| Crystal | Symmetry | Case | Functional | Remark | Surface energy [J/m²] |
|---|---|---|---|---|---|
| Ti2RhNiSb2 | #160 | (11-20) face, 6.3 Å thick film | PET-OMat-S (machine-learned potential) | - | 1.34 |
| Ir6CoGa5 | #71 | (001) face, 12.7 Å thick film | DFT (r2SCAN) | doubtful: it includes the strain energy of another functional's geometry | 1.54 |